With r²SCAN, we obtain for P on In's site next to S on P's site in zinc-blende InP [F-43m] (charge +1) (remark: such values missed their lab check, which had only other elements; one k-point can split like atoms by about 0.3 eV) an initial-state shift in P 2p core-electron binding energy (ΔCEBE) from its perfect-crystal value, for a single atom 1.6 Å from the defect center of 1.60 eV, an initial-state P 2p core-level shift (CLS) in binding energy vs. pristine bulk, mean over 3 atoms 3.2 Å from the defect centre of 0.88 eV, an initial-state In 3d core-level shift (CLS) in binding energy vs. pristine bulk, mean over 3 atoms 3.3 Å from the defect centre of 0.32 eV, an initial-state In 3d core-level shift (CLS) in binding energy vs. pristine bulk, mean over 6 atoms 4.3 Å from the defect centre of 0.44 eV and an initial-state P 2p core-level shift (CLS) in binding energy vs. pristine bulk, mean over 3 atoms 5.3 Å from the defect centre of 0.13 eV.